With HSE06 on r2SCAN geometries, we obtain for an In atom (bonded to 5 O; to 6 O without the defect; 2.61 Å from the defect) at an O vacancy (charge +2; the missing O was bonded to 2 In and 1 Ga; nearest metals Ga at 2.2 Å, In at 2.5 Å, In at 2.6 Å, Ga at 3.1 Å and In at 3.4 Å) in amorphous multicomponent oxide with In, Ga and Zn cations in a mole ratio of 1:4:1 (remark: such values missed their lab check, which had only other elements; a learned potential made the glass) a ¹¹⁵In NQCC (C_Q) of -91 MHz. Calculations on the dissociation of adsorbed Al(CH₃)₃I into adsorbed Al(CH₃)₃ and I on Cu(111) with RPBE//rev-vdW-DF2 (remark: this method puts whole depositions too far uphill; an adsorbate has partly split) yield an energy change of the surface reaction, each species adsorbed on its own of 0.02 eV. With HSE06 on r2SCAN geometries, we obtain for Si (Fd-3m) with Te on 0.781% of the Si sites (3.9×10²⁰ cm⁻³) (periodic array of neutral dopants, at the undoped r2SCAN lattice, no spin-orbit coupling) (remark: this method missed its lab check) a calculated band-gap change ΔE_g for jellium electron doping of the pure host to the same carrier concentration of -0.027 eV, a conductivity effective mass of the undoped host with an equal electron concentration in jellium of 0.350 m_0 and an unscreened plasma frequency of the undoped host with the same number of electrons in a jellium background of 1.75 eV. With HSE, we obtain for the Ga_As defect in α-arsenic telluride (at the 4i position with 6 Te nearest neighbours at 2.88 Å on average) a minimum Ga–Te interatomic distance in charge state 0 of 2.60 Å and an off-centre displacement of the Ga atom at charge 0 of 0.83 Å. Calculations on a surface Al atom (bonded to 6 Al, and to Cl and Zr of the adsorbate; 0.3 Å above the adsorbate-free surface's top heavy atom; one of 2 alike) beside intact adsorbed ZrCl4 on bare Al(111) (coverage 0.91 per nm²) with r2SCAN on r2SCAN+rVV10 geometries yield a Bader atomic charge q(Al) in the electronic ground state of 0.58 e and a Bader charge of Al with the core hole (hole charge included) of -0.62 e. With optB88-vdW//rev-vdW-DF2, we obtain for the reaction Mo((CH3)3CN)2Cl2* → Mo(CH3C(CH2)(CH3)N)((CH3)3CN)Cl2* + H* on Mo(110) precovered with 6.8 N per nm² (simulation cell of 1.75 nm² in the surface plane) (remark: the same calculation in rev-vdW-DF2 missed its lab check on clean surfaces' barriers; the surface itself rearranges; the layer rearranges into a higher form than its reference, and a lower one may exist; it may split as it lands) an activation energy (E_a) relative to the adsorbed reactant state of 1.12 eV. Calculations on [Zr(CHO₂)(OH)₃(H₂O)₂]⁰(aq) (octahedral, singlet, ligand bound by 1 carboxyl O; ligand, in any protonation state: formate) with ωB97M-V/SMD//B3LYP-D4 with 12 explicit outer waters yield a combined IAO charge of all outer-sphere H2O molecules of 0.05 e. With LAK + Boltzmann transport with a constant relaxation time, we obtain for orthorhombic YNiAl₃ [Pnma, No. 62] (r2SCAN-relaxed structure, b < a < c) (remark: the same calculation in r2SCAN missed its lab check on Hall coefficients for a constant mean free path; a component's sign depends on the scattering that is assumed; so anisotropic that a polycrystal's value can lie far from the mean) an ordinary Hall effect (OHE) coefficient in a weak a-axis magnetic field at 295 K (negative for electrons) of 4.62 ×10⁻¹⁰ m³/C, an ordinary R_H at 295 K (H ∥ b, low-field limit, negative if electron-like) of 6.09 ×10⁻¹⁰ m³/C, an ordinary part of the weak-field Hall coefficient at 295 K for H//c (R_H < 0 if electron-like) of 1.50 ×10⁻¹⁰ m³/C and an ordinary Hall coefficient R_0 in the weak-field limit at 295 K, averaged over directions (negative for electron-like carriers) of 4.07 ×10⁻¹⁰ m³/C.